clean (-111) facet of m-ZrO₂, band of the Mo-Cl stretch of Cl bonded to Mo (one mode per cell) at the reacting site after the step MoO2Cl2 → MoO2Cl* + Cl*, 1.3 nm² supercell by DFT (PBEsol) (remark: such values missed their lab check in r2SCAN+rVV10; the product may have lower forms) => harmonic wavenumber 407 cm-1
(NH₂ + H)/Si(100)-(2×1) with one pair on every dimer and all pairs oriented alike along the row, band of the wag of NH2 bonded to Si (2 modes per cell) at the reacting site after the step N-H* + HfCl4 → N-HfCl3* + HCl, 1.2 nm² supercell by rev-vdW-DF2 (remark: the product may have lower forms) => harmonic wavenumber (intensity-weighted mean) 490 cm-1
a-InGaZnO₄ terminated by OH at an areal density of 6.9 nm⁻², band of the umbrella of CH3 bonded to Sn (3 modes per cell) at the reacting site before the step O-SnMe3* + H2O → O-SnMe2(OH)* + CH4 (earlier: SnMe4 binds at O-H and loses Me as CH4), 1.2 nm² supercell by r²SCAN+rVV10 (remark: such values missed their lab check in r2SCAN+rVV10; one small patch, and a learned potential made the glass) => harmonic wavenumber (intensity-weighted mean) 1191 cm-1, harmonic wavenumber with D in place of H 923 cm-1
hydroxylated α-cristobalite SiO₂(101) (single silanols, 4.9 OH/nm²), loss peak (mostly the O-H stretch of hydrogen-bonded OH bonded to Si; the 3rd highest in wavenumber of 3 such) in the infrared difference spectrum (after less before, reacting groups only, field normal to the surface, 20 cm-1 line width) of the step Si-O-H* + HfCl4 → Si-O-HfCl3* + HCl (earlier: SiCl4 binds at O-H and loses Cl as HCl, then H2O replaces the grafted group's Cl with OH, releasing HCl (three times)), 1.6 nm² supercell by r²SCAN+rVV10 (remark: such values missed their lab check in r2SCAN+rVV10; the product may have lower forms) => harmonic wavenumber 3420 cm-1
bare Ir(111), band of the antisymmetric C-H stretch of CH3 bonded to N (the 2nd highest in wavenumber of 3 such; 8 modes per cell) at the reacting site after the step Hf(NMe2)4 → Hf(NMe2)3* + NMe2*, 1.0 nm² cell by DFT (PBEsol) (remark: such values missed their lab check in r2SCAN+rVV10; the product may have lower forms) => harmonic wavenumber (intensity-weighted mean) 2943 cm-1
hydroxylated (0001) surface of α-Al₂O₃ at a bridging OH coverage of 15.3 nm⁻², band of the antisymmetric C-H stretch of CH2 bonded to two C (mixed with the symmetric C-H stretch of CH3 bonded to C; one mode per cell) at the reacting site after the step O-H* + Ru(EtCp)2 → O-Ru(EtCp)* + EtCpH, 1.4 nm² supercell by r²SCAN+rVV10 (remark: such values missed their lab check in r2SCAN+rVV10; the product may have lower forms) => harmonic wavenumber 3004 cm-1, anharmonic wavenumber (Morse estimate) 2871 cm-1
β-Si3N4(10-10) with 4.5 NH2 and 4.5 NH per nm², band of the symmetric C-H stretch of CH3 bonded to N (the lower in wavenumber of 2 such; one mode per cell) at the reacting site after the step N-H* + Hf(NMe2)4 → N-Hf(NMe2)3* + HNMe2, 1.3 nm² cell by r²SCAN+rVV10 (remark: such values missed their lab check in r2SCAN+rVV10; the product may have lower forms) => harmonic wavenumber 2866 cm-1, anharmonic wavenumber (Morse estimate) 2738 cm-1, harmonic wavenumber with D in place of H 2062 cm-1
clean Mo(110), band of the symmetric C-H stretch of CH3 bonded to Si (one mode per cell) at the reacting site before the step Cl* + SiMe3* → SiMe3Cl (earlier: SiMe3Cl dissociates at its bond to Cl), 1.1 nm² supercell by DFT (PBEsol) (remark: such values missed their lab check in r2SCAN+rVV10) => harmonic wavenumber 2933 cm-1
4H-SiC in P6₃mc, defect pair of Si-site Mg and a C interstitial, 4H polytype, charge +1, Cs symmetry, local vibrational mode: the 7th highest of 8, mostly of atoms other than the defect's C and Mg, in a phonon gap by r2SCAN meta-GGA (remark: its lab check passed, but had no case like this) => harmonic wavenumber 645 cm-1, harmonic wavenumber (¹³C in place of ¹²C at the defect's C) 645 cm-1, harmonic wavenumber (¹³C in place of ¹²C at a C 2.11 Å from the defect's Mg) 644 cm-1
clean Ru(0001), band of the bend of CH bonded to two C, Pt and Ru (the 7th highest in wavenumber of 8 such; 2 modes per cell) at the reacting site after the step Pt(MeCp)Me3 → C9H15Pt* + H* (Pt(MeCp)Me3 dissociates at a C-H bond of the ring's methyl), 1.0 nm² supercell by rev-vdW-DF2 (remark: such values missed their lab check in r2SCAN+rVV10; the product may have lower forms) => harmonic wavenumber (intensity-weighted mean) 742 cm-1
HfO₂ in Pca2₁, defect pair of Hf-site Sc and H at an interstitial site, charge -2, C1 symmetry, local vibrational mode: the 2nd highest of 3 by RPBE at r²SCAN's lattice => harmonic wavenumber 1347 cm-1